Crystal; Space group; Theory; Result
Sc2CuIn3; No. 25; r2SCAN; "resistivity–mean free path product along the worst axis 22.3 ×10⁻¹⁶ Ω m²; transport spin polarization Pt -2 %"
ordered Hf0.25Ti0.75Fe; No. 123; r2SCAN; resistivity–mean free path product along the worst axis 30.4 ×10⁻¹⁶ Ω m²
Y2Cu4Zn3Al; No. 115; r2SCAN; resistivity–mean free path product along the worst axis 17.5 ×10⁻¹⁶ Ω m²
LaLuNi2Si4; No. 38; r2SCAN; resistivity–mean free path product along the worst axis 23.8 ×10⁻¹⁶ Ω m²
Mg8Ga3; P-1; r2SCAN; resistivity–mean free path product along the worst axis 19.3 ×10⁻¹⁶ Ω m²
ZrCu4Zn8; No. 139; r2SCAN; resistivity–mean free path product along the worst axis 16.3 ×10⁻¹⁶ Ω m²
Pd5Ag2; R-3m; r2SCAN; resistivity–mean free path product along the worst axis 12.6 ×10⁻¹⁶ Ω m²
Pd4Cu5Si; No. 2; r2SCAN; resistivity–mean free path product along the worst axis 19.5 ×10⁻¹⁶ Ω m²